DFT results

SiH2I on NiSi(111) (Ni/Si termination) precovered by 1,4-diisopropyl-1,4-diazabutadiene at 0.6 per nm², 1.54 nm² cell, iPr-dad: 1,4-diisopropyl-1,4-diazabutadiene
functional: RPBE//rev-vdW-DF2
remark: the same calculation in rev-vdW-DF2 missed its lab check on clean surfaces
formation energy (against SiH4(g), HI(g) and H2(g)): -1.16 eV

adsorbed SiIN(CH3)2 on Si-terminated Mo5Si3(110)
functional: r2SCAN+rVV10//rev-vdW-DF2
remark: the same calculation in rev-vdW-DF2 missed its lab check
formation energy (against CH4(g), NH3(g), SiH4(g), HI(g) and H2(g)): -0.42 eV

interstitial H near the interface of amorphous ZrO2 on amorphous Al2O3, 4.7 Å into the amorphous Al2O3 from interface 2, bonded to 1 O at charge +1, bonded to 2 Al at charge -1, Fermi level at the VBM of amorphous ZrO2, against H2 molecules
functional: r²SCAN
remark: one site in one model; not checked against measurements
formation energy (charge 0): 2.33 eV
formation energy (charge -1): 3.95 eV

an O vacancy near the interface of amorphous HfO2 on monolayer WSe2, 4.6 Å into the amorphous HfO2 from interface 1, at a site bonded to 4 Hf, Fermi level at the VBM of monolayer WSe2, against O2 molecules
functional: r2SCAN+rVV10
remark: one site in one model; not checked against measurements
formation energy (charge +1): 5.14 eV
formation energy (charge 0): 6.47 eV

interstitial H near the interface of amorphous Al2O3 on bixbyite In2O3(001), 0.6 Å into the amorphous Al2O3 from interface 2, bonded to 1 O at charge +1, bonded to 2 Al at charge -1, Fermi level at the VBM of bixbyite In2O3, against H2 molecules
functional: HSE
remark: one site in one model; not checked against measurements
formation energy (charge +1): -3.46 eV
formation energy (charge 0): 2.41 eV

nitrogen vacancy near the interface of (0001)-oriented GaN with HfO2, 1.5 Å into the GaN from interface 1, the Ga face, (0001), of GaN against HfO2, at a site bonded to 4 Ga, Fermi level at the VBM of GaN, against N2 molecules
functional: HISS
remark: one site in one model; the defect moves or rebonds away from this site; includes a wider rearrangement of the stack; not converged with the cell's size; not checked against measurements
formation energy (charge +3): -4.87 eV

OH adsorbed on Ir(111) with a precoverage of 3.9 CO nm⁻², 1.03 nm² surface supercell
functional: RPBE//rev-vdW-DF2
remark: the same calculation in rev-vdW-DF2 missed its lab check on clean surfaces
formation energy (against H2O(g) and H2(g)): 0.79 eV
change in adsorption energy from the clean surface (positive if weaker): 0.12 eV

interstitial oxygen in amorphous gallium zinc oxide (Ga:Zn = 1:5), site hosting a peroxide (O–O) dimer at q = 0, O neighbours Zn at 2.02, 2.03, 2.10 Å and O neighbours Zn at 1.96, 2.16 Å, n-type limit with EF at the CBM, O chemical potential from ½O2
functional: HSE
remark: a learned potential made the glass; not checked against measurements, and a related check on crystals missed; one site in one model; a lower form exists; includes a lasting rearrangement of the glass
formation energy (charge -2): -1.30 eV

self-trapped holes (a peroxide at charge +2) in amorphous In-Zn oxide (In:Zn = 5:1), averaged over sites at the valence band maximum, Fermi level at the CBM, relative to the defect-free film
functional: r²SCAN
remark: a learned potential made the glass; not checked against measurements, and a related check on crystals missed
formation energy (charge +2): 1.65 eV

Al(CH3CH(CH2)CH3) adsorbed on Al-terminated D023-ZrAl3(110)
functional: optB88-vdW//rev-vdW-DF2
remark: the same calculation in rev-vdW-DF2 missed its lab check
formation energy (against Al(s), CH4(g) and H2(g)): 1.88 eV

SiH3SiH2SiH2 adsorbed on Si-terminated TaSi2(10-12) precovered with 7.9 CH3 per nm², 1.53 nm² cell
functional: optB88-vdW//rev-vdW-DF2
remark: the same calculation in rev-vdW-DF2 missed its lab check on clean surfaces; the surface itself rearranges; the layer rearranges into a higher form than its reference, and a lower one may exist; the layer has a lower arrangement that the search missed
formation energy (against SiH4(g) and H2(g)): 0.06 eV

F_O defect in a-Ga-Zn-O (Ga/Zn = 2/1), O position with first-shell Ga at 1.89, 1.93, 1.96 Å in the undefected host, EF at the CB minimum, (1/2)F2 and (1/2)O2 as energy references
functional: HSE
remark: a learned potential made the glass; not checked against measurements; one site in one model; includes a lasting rearrangement of the glass
formation energy (charge +1): -0.58 eV

MoBr2 adsorbed on Si-terminated Mo3Si(110) precovered with 17.7 Si per nm², 1.35 nm² cell
functional: r2SCAN+rVV10//rev-vdW-DF2
remark: the same calculation in rev-vdW-DF2 missed its lab check on clean surfaces; the surface itself rearranges; the search may have missed a lower arrangement of the layer
formation energy (against Mo(s), HBr(g) and H2(g)): -2.54 eV
change in adsorption energy from the clean surface (positive if weaker): 0.01 eV

extra H atom at an interstitial site near the amorphous La2O3/amorphous SiO2 interface, 1.6 Å into amorphous La2O3 from interface 1, bonded to 1 La + 1 O at charge +1 and to 3 La at charge -1, EF at the VBM of amorphous La2O3, vs H2 molecules
functional: HSE
remark: one site in one model; the H stays a proton, with its electrons on the stack's own atoms; not checked against measurements
formation energy (charge 0): 1.92 eV

near-interface V_Si at SiO2/relaxed Si0.25Ge0.75(001), 0.2 Å into the amorphous SiO2 from interface 1, at a site bonded to 2 O + 2 Si, Fermi level at the VBM of Si0.25Ge0.75, against Si
functional: r²SCAN
remark: one site in one model; not checked against measurements
formation energy (charge 0): 1.72 eV

O vacancy near the interface of amorphous Al2O3 on monolayer WSe2, in a-Al2O3, 5.5 Å from interface 2, site bonded to 3 Al, EF at the monolayer WSe2 VBM, referenced to molecular O2
functional: r2SCAN+rVV10
remark: one site in one model; includes a wider rearrangement of the stack; an unsure charge correction; a lower structure may be missing; not checked against measurements
formation energy (charge +2): 4.00 eV